{"formula": "Co₃RhIr₁₂", "sg": "No. 123", "xc": "r²SCAN", "nearest neighbours (Co–Ir) [Å]": 2.67, "nearest neighbours (Ir–Ir) [Å]": 2.68, "nearest neighbours (Rh–Ir) [Å]": 2.68}
{"formula": "Am₃SbO₇", "sg": "No. 2", "xc": "r²SCAN", "nearest neighbours (Sb–O) [Å]": 1.96, "nearest neighbours (Am–O) [Å]": 2.22}
{"formula": "Ca₂La", "sg": "No. 63", "xc": "r²SCAN", "nearest neighbours (Ca–Ca) [Å]": 3.82, "nearest neighbours (La–La) [Å]": 3.82}
{"formula": "Ag₂CuSnS₄", "sg": "No. 82", "xc": "r²SCAN", "nearest neighbours (Cu–S) [Å]": 2.27, "nearest neighbours (Sn–S) [Å]": 2.43, "nearest neighbours (Ag–S) [Å]": 2.52}